## initially clean GaAs(110) after adsorption of 0.7 O atoms per nm², 1.35 nm² cell
r2SCAN+rVV10 results
remark: a rebuilt layer, which a real surface needn't reach; from a provisional projection
⟨ICOHP⟩ of intact Ga–As back bonds, before modification, surface Ga sites taking up 1 added O: -5.27 eV
mean ICOHP of the intact Ga–As back bonds after modification, for surface Ga bonded to 1 added O: -4.51 eV